DFT results

We ran DFT-HSE06 on L21 AlHfNi$_2$ (relaxed using the r2SCAN functional) and found that its product ρλ of resistivity and mean free path (constant mean free path) is 10.0 ×10⁻¹⁶ Ω m².
We ran rev-vdW-DF2//r2SCAN+rVV10 on HfCl4 adsorbed on a full inhibitor layer of butylamine (bound by BuNH2 → C4H10N* + ½ H2; 6.1 per nm²) on clean (110) facet of W (1.48 nm² periodic slab model) (remark: not checked against measurements) and found that its molecular adsorption energy (negative if bound) is -0.30 eV.
We ran r2SCAN + T-matrix and Boltzmann transport on a substitutional ruthenium impurity at the boron site in zincblende boron phosphide (+1 charge state, 1 × 10²⁰ defects per cm³, excluding phonon scattering by free carriers) (remark: this method missed its lab check on dopants that give free carriers) and found that its reduction of the lattice thermal conductivity at 300 K is 69 % and its added thermal resistivity at 300 K is 4.7 m K/kW.
In experiments on TiO2 (phase not stated), the defect level below the conduction band is 20 meV, or 0.02 eV (for H, shallow donor). When a substitutional hydrogen impurity at the oxygen site in rutile titanium dioxide is calculated with DFT-HSE06 (remark: the host's gap is unsure; this method missed its lab check), the transition level above valence band (+1/0) is 3.11 eV and the transition level below conduction band (+1/0) is 0.30 eV.
When H-decorated O vacancy near the interface of amorphous HfO$_2$ on amorphous SiO$_2$ (at a depth of 0.3 Å in amorphous HfO$_2$ from interface 1) is calculated with DFT-HSE06 (remark: one site in one model; the passivant doesn't stay bonded at the defect), the net spin moment (charge state +2) is 1 μB, the length of the H atom's shortest bond, to O (charge state +2) is 0.970 Å, the intrinsic atomic orbital (IAO) charge of the H atom (charge state +2) is 0.40 e and the largest Hirshfeld spin of one atom, on Hf (charge state +2) is 0.21 μB.
When an O atom (bonded to 3 In; 2.04 Å from the defect) at interstitial H (charge +1; as a hydroxyl; nearest metals In at 2.6 Å, In at 2.6 Å, In at 2.6 Å, In at 3.1 Å and In at 3.5 Å) in amorphous In$_2$O$_3$ is calculated with DFT-r2SCAN (remark: such values missed their lab check; a learned potential made the glass), the quadrupole coupling C_Q of ¹⁷O is 4.93 MHz and the field-gradient asymmetry η is 0.51.
When a cluster of 3 Pd atoms on the clean β-Mo$_2$N(001) surface (lowest-energy structure lying parallel to the surface) is calculated with DFT-PBEsol, the shortest Pd-Pd distance within the cluster is 2.72 Å, the shortest distance to a surface N atom is 2.06 Å, the net Bader charge on the cluster is -1.12 e, the net Hirshfeld spin moment on the cluster is 0.0 μB and the adhesion energy against the free cluster frozen in this shape (positive if bound) is 10.01 eV.
We ran rev-vdW-DF2//r2SCAN+rVV10 on (1,3-cyclohexadiene)(p-cymene)ruthenium adsorbed on amorphous HfO2 with 6.7 OH per nm² (1.19 nm² cell) (remark: not checked against measurements; one patch of a glass that a learned potential made) and found that its molecular adsorption energy (negative if bound) is -1.16 eV.
When an In atom (with a share of the trapped electrons; neighbours O at 2.06, 2.13 and 2.20 Å; nearest metal Zn at 2.56 Å; 2.83 Å from the defect) at interstitial H (charge -1; as a hydroxyl; nearest metals Zn at 2.7 Å, In at 2.8 Å, In at 2.8 Å, In at 2.8 Å and Zn at 2.9 Å) in amorphous In-Ga-Zn-O (In:Ga:Zn = 5:1:3) is calculated with HSE06 ΔSCF on r2SCAN geometries (remark: not checked against measurements; a learned potential made the glass; it may ionize in a larger cell; metals trap two of the electrons, and in HSE06 such forms are almost never as stable as charge +1; includes a lasting rearrangement of the glass; without the cell's charged background, about 0.2 eV higher per unit of positive charge), the core-level In 3d binding-energy shift (relative to its element's mean in the defect-free film) is -0.44 eV.
When an N atom (bonded to 2 C and Zr; one of 3 alike) of gaseous (cyclopentadienyl)tris(dimethylamido)zirconium (ZrCp(NMe2)3) (isolated gas-phase molecule) is calculated with r2SCAN ΔSCF on r2SCAN+rVV10 geometries (remark: its lab check passed, but lacked some of these elements), the core-level N 1s binding energy (from the vacuum level, calibrated to one measured line) is 402.87 eV, the core-level N 1s binding-energy shift (relative to N bonded to 3 H in gaseous NH3) is -2.65 eV, the initial-state part of the N 1s shift (relative to N bonded to 3 H in gaseous NH3) is -0.28 eV and the final-state (screening) part of the N 1s shift (relative to N bonded to 3 H in gaseous NH3) is -2.37 eV.
We ran ωB97M-V without VV10//ωB97X-D3(BJ) on gaseous WHF4 (name: tetrafluorohydridotungsten) and found that its dipole moment is 0.24 D.
We ran RPBE on the sulfur vacancy (V_S) close to the interface of single-layer MoS$_2$ with h-BN (1.5 Å into the monolayer MoS2 from interface 1, total charge 0, reaction: the S vacancy + H2 → 2 H on its cations) (remark: one path at one site in one model; may include a change elsewhere in the stack; not checked against measurements) and found that its energy of the initial state relative to the neutral site alone and H2 in the gas is 0.78 eV, its energy of the transition state relative to the neutral site alone and H2 in the gas is 1.10 eV and its energy of the final state relative to the neutral site alone and H2 in the gas is 0.20 eV.